Q: What does r2SCAN meta-GGA give for Sr2Rh4GaSb3 in P-4m2?
A: The mean Bader basin volume (Sr) is 18.2 Å³, the mean Bader basin volume (Rh) is 22.1 Å³, the mean Bader basin volume (Ga) is 16.5 Å³ and the mean Bader basin volume (Sb) is 23.5 Å³.

Task: estimate the r2SCAN meta-GGA result for Fe3ZnB2 in C2/m.
Answer: states at the Fermi level 0.42 per eV per atom

Task: estimate the r2SCAN meta-GGA result for Na4Au2BiP in Amm2.
Answer: mean Bader charge (Na) 0.82 e, mean Bader charge (Au) -0.62 e, mean Bader charge (Bi) -1.04 e and mean Bader charge (P) -0.99 e

Q: What does r²SCAN+rVV10 shifted to the HSE06 gap give for FrCuCm2S4 in Cmcm?
A: The refractive index at 589 nm (along a) is 2.72, the refractive index at 589 nm (along b) is 2.59 and the refractive index at 589 nm (along c) is 2.78.